Simulation summary

interstitial hydrogen in amorphous InGaZnO₄, N = 12 sites, environment 1 Ga + 1 Zn, mean
functional: HSE06
remark: a learned potential made the glass; not checked against measurements; in r2SCAN it would probably ionise first at some sites
lowest Em for one H jump from metal to metal, charge -1: 0.80 eV